Calculated properties

ZrTi2Ni3Si3 (P3m1) by rSCAN (remark: doubtful: it includes the strain energy of another functional's geometry) → formation energy from the elements -0.83 eV/atom
W3Te (Pm-3n) by DFT-r2SCAN → formation energy from the elements 0.87 eV/atom
In2Al5As5Sb2 (R3m) by PET-MAD-S 1.6 (machine-learned potential) → formation energy from the elements -0.43 eV/atom
IrRhZn4Si2 (P-6m2) by DFT-r2SCAN → formation energy from the elements -0.44 eV/atom
Ti2Ir3Ga (P4/mmm) by MACE-MPA-0 (machine-learned potential) → formation energy from the elements -0.73 eV/atom
Ti2MoC2Si (P-6m2) by MS-B86bl → formation energy from the elements -0.65 eV/atom
WGeSi (P4/mmm) by DFT (LDA) (remark: doubtful: it includes the strain energy of another functional's geometry) → formation energy from the elements -0.20 eV/atom
SrAuZn2Sn (I4mm) by SG4 → formation energy from the elements -0.43 eV/atom
CsLi2Sb (R-3m) by DFT-PBEsol → formation energy from the elements -0.58 eV/atom
HgZn3Se3Te (R3m) by DFT-PBEsol → formation energy from the elements -0.47 eV/atom
Rb4SnP2 (R-3m) by r²SCAN-L → formation energy from the elements -0.21 eV/atom
Hf4N (Cmmm) by MACE-MPA-0 (machine-learned potential) → formation energy from the elements -0.76 eV/atom
Nb3V3Al2 (I4mm) by r²SCAN+rVV10 → formation energy from the elements -0.14 eV/atom
fluorite-type barium bromide by PET-MAD-S 1.6+D3(BJ) (machine-learned potential) → formation energy from the elements -2.77 eV/atom; vs experiment: BaBr2 (Pnma): formation enthalpy = -180.38 kcal/mol (298 K)
Ta2WCo (Fm-3m) by DFT-PBEsol → formation energy from the elements -0.07 eV/atom
Cd2YSbO6 (R3) by DFT-PBEsol → formation energy from the elements -1.91 eV/atom
BaSrFe4P2As2 (Amm2) by DFT-PBEsol → formation energy from the elements -0.76 eV/atom
TaWN2 (Pmc2_1) by PET-OMAD-S (machine-learned potential) → formation energy from the elements -0.59 eV/atom
CdZnS2 (I-42d) by PET-OMat-S (machine-learned potential) → formation energy from the elements -0.73 eV/atom
Sc2Au2CuAg (I4/mmm) by DFT (LDA) (remark: doubtful: it includes the strain energy of another functional's geometry) → formation energy from the elements -0.61 eV/atom
thortveitite (scandium disilicate) by DFT (LDA) → formation energy from the elements -3.50 eV/atom
HfRuCoAl (F-43m) by DFT-HSE06 → formation energy from the elements -0.73 eV/atom
CaWO4 (I41/a) by DFT (LDA) (remark: doubtful: it includes the strain energy of another functional's geometry) → formation energy from the elements -2.97 eV/atom; vs experiment: formation enthalpy = -1640.2 kJ/mol (tetragonal, 298 K)
Ba2Mg (I4/mmm) by DFT-PBEsol → formation energy from the elements -0.04 eV/atom